{"compound": "amorphous In-Zn oxide (In:Zn = 1:2)", "system": "Zn atom (bonded to 4 O and 1 H; to 4 O without the defect; 2.09 Å from the defect) at interstitial H (charge -1; as H on metal; nearest metals In at 1.8 Å, Zn at 1.9 Å, Zn at 2.1 Å, In at 2.9 Å and In at 2.9 Å)", "method": "r²SCAN", "remark": "such values missed their lab check; a learned potential made the glass; usually not the lowest form at this charge", "electric quadrupole interaction constant C_Q(⁶⁷Zn) [MHz]": -14.3, "electric-field-gradient (EFG) asymmetry η": 0.85}
{"compound": "amorphous oxide of Ga and Zn in the atomic ratio 1:5", "system": "Zn atom (bonded to 4 O; 3.05 Å from the defect) at an O vacancy holding two H (charge +2; as one H on metal and a hydroxyl; the missing O was bonded to 1 Ga and 3 Zn; nearest metals Ga at 1.7 Å, Zn at 2.1 Å, Zn at 2.1 Å, Zn at 2.3 Å and Zn at 3.4 Å)", "method": "r²SCAN", "remark": "such values missed their lab check; a learned potential made the glass", "electric quadrupole interaction constant C_Q(⁶⁷Zn) [MHz]": 24.6, "electric-field-gradient (EFG) asymmetry η": 0.62}